Q: What does LAK on r²SCAN geometries give for an O atom (bonded to 2 In, 1 Ga and 1 Zn; 2.96 Å from the defect) at interstitial H (charge +1; as a hydroxyl; nearest metals In at 2.6 Å, Ga at 2.6 Å, In at 2.7 Å, Ga at 2.8 Å and In at 2.8 Å) in amorphous 2:1:1 indium-gallium-zinc oxide (remark: such values missed their lab check; a learned potential made the glass)?
A: The NQCC C_Q for ¹⁷O is 2.37 MHz.

Task: estimate the HSE06 on r²SCAN geometries result for an O atom (bonded to 2 In and 1 Ga; 2.92 Å from the defect) at interstitial H (charge -1; as a hydroxyl; nearest metals In at 2.5 Å, In at 2.7 Å, In at 2.7 Å, In at 2.7 Å and In at 2.8 Å) in amorphous In-Ga-O with In:Ga = 3:1 (remark: such values missed their lab check; a learned potential made the glass; it may ionize in a larger cell; metals trap two of the electrons, and in HSE06 such forms are almost never as stable as charge +1).
Answer: NQCC C_Q for ¹⁷O 5.39 MHz

Q: What does r2SCAN give for an O atom (bonded to 1 In and 2 Ga; to 2 In and 2 Ga without the defect; 2.59 Å from the defect) at an O vacancy holding one H (charge -1; as H on metal; the missing O was bonded to 2 In, 1 Ga and 1 Zn; nearest metals In at 2.0 Å, In at 2.2 Å, Ga at 2.2 Å, Zn at 2.3 Å and Ga at 3.5 Å) in amorphous 1:3:2 indium-gallium-zinc oxide (remark: such values missed their lab check; a learned potential made the glass; metals trap two of the electrons, and in HSE06 such forms are almost never as stable as charge +1)?
A: The NQCC C_Q for ¹⁷O is 5.71 MHz and the EFG tensor asymmetry is 0.06.

Q: What does r2SCAN give for an O atom (bonded to 1 In, 1 Ga and 1 Zn; 3.80 Å from the defect) at an O vacancy holding one H (charge +1; as H on metal; the missing O was bonded to 2 In and 2 Zn; nearest metals Zn at 1.9 Å, In at 2.0 Å, In at 2.4 Å, Zn at 2.5 Å and Zn at 3.8 Å) in amorphous InGaZnO4 (remark: such values missed their lab check; a learned potential made the glass)?
A: The NQCC C_Q for ¹⁷O is 4.92 MHz and the EFG tensor asymmetry is 0.49.

Q: What does r2SCAN give for an O atom (bonded to 3 Ga at 1.85 to 2.02 Å) in amorphous In-Ga-O with In:Ga = 1:5 (quenched, defect-free, sample ID 2) (remark: such values missed their lab check; a learned potential made the glass)?
A: The NQCC C_Q for ¹⁷O is 5.66 MHz and the EFG tensor asymmetry is 0.29.

Task: estimate the LAK on r²SCAN geometries result for an O atom (bonded to 2 In and 1 Ga; 2.65 Å from the defect) at an O vacancy holding two H (charge 0; as two H on metals; the missing O was bonded to 3 In; nearest metals In at 2.0 Å, In at 2.4 Å, In at 2.5 Å, In at 2.6 Å and In at 3.1 Å) in amorphous 5:1:6 indium-gallium-zinc oxide (remark: such values missed their lab check; a learned potential made the glass; includes a lasting rearrangement of the glass).
Answer: NQCC C_Q for ¹⁷O 4.60 MHz

Task: estimate the HSE06 on r²SCAN geometries result for an O atom (bonded to 1 In and 2 Ga; 3.96 Å from the defect) at interstitial H (charge -1; as H on metal; nearest metals In at 1.7 Å, In at 3.1 Å, In at 3.2 Å, Ga at 3.4 Å and Ga at 3.5 Å) in amorphous In-Ga-Zn oxide (In:Ga:Zn = 2:2:1) (remark: such values missed their lab check; a learned potential made the glass; usually not the lowest form at this charge; includes a lasting rearrangement of the glass; the sign means little, as η is near 1).
Answer: NQCC C_Q for ¹⁷O -4.37 MHz

Q: What does HSE06 on r²SCAN geometries give for an O atom (bonded to 3 In; to 3 In and 1 Zn without the defect; 3.87 Å from the defect) at an O vacancy (charge +2; the missing O was bonded to 4 In; nearest metals In at 2.1 Å, In at 2.2 Å, In at 2.4 Å, In at 2.8 Å and Zn at 3.0 Å) in amorphous In-Zn-O with In:Zn = 1:2 (remark: such values missed their lab check; a learned potential made the glass; includes a lasting rearrangement of the glass)?
A: The NQCC C_Q for ¹⁷O is 3.66 MHz.

Q: What does HSE06 on r²SCAN geometries give for an O atom (bonded to 3 Ga; 3.24 Å from the defect) at an O vacancy (charge 0; the missing O was bonded to 3 Ga; nearest metals Ga at 1.5 Å, Ga at 1.7 Å, Ga at 2.2 Å, Ga at 3.3 Å and Ga at 3.5 Å) in glassy Ga2O3 (remark: such values missed their lab check; a learned potential made the glass)?
A: The NQCC C_Q for ¹⁷O is 6.70 MHz.

Q: What does r²SCAN with semicore states give for an O atom (bonded to 4 In at 2.08 to 2.18 Å) in amorphous In2O3 (defect-free, quenched sample 1) (remark: such values missed their lab check; a learned potential made the glass)?
A: The NQCC C_Q for ¹⁷O is -2.02 MHz.

Q: What does LAK on r²SCAN geometries give for an O atom (bonded to 3 Ga; to 4 Ga without the defect; 2.27 Å from the defect) at an O vacancy holding one H (charge +1; as H on metal; the missing O was bonded to 3 Ga; nearest metals Ga at 2.0 Å, Ga at 2.4 Å, Ga at 2.5 Å, Ga at 3.1 Å and Zn at 3.5 Å) in amorphous Ga-Zn-O with Ga:Zn = 5:1 (remark: such values missed their lab check; a learned potential made the glass)?
A: The NQCC C_Q for ¹⁷O is 4.94 MHz.

Q: What does r2SCAN give for an O atom (bonded to 1 In, 1 Ga and 1 Zn; 2.99 Å from the defect) at interstitial H (charge +1; as a hydroxyl; nearest metals Ga at 2.3 Å, Zn at 2.4 Å, Ga at 2.5 Å, Ga at 2.9 Å and In at 3.3 Å) in amorphous 2:1:2 indium-gallium-zinc oxide (remark: such values missed their lab check; a learned potential made the glass; includes a lasting rearrangement of the glass; the sign means little, as η is near 1)?
A: The NQCC C_Q for ¹⁷O is -3.10 MHz and the EFG tensor asymmetry is 0.94.